First-principles data

When In-site Al (Al_In) in monoclinic Na5InS4 (#11) (1 in 4) is calculated with DFT-r2SCAN, the substitution energy is -1.36 eV.